Simulation summary

the coincidence interface of Ir(111) with Si-terminated 3C-SiC(111), matched at 4:3 surface cells, rotated by 30°, SiC strained by 1.9% and 1.9%; r2SCAN+rVV10 (remark: not checked against measurements; an idealized interface); work of cleaving inside the Ir, leaving its interfacial layer attached 5.08 J/m²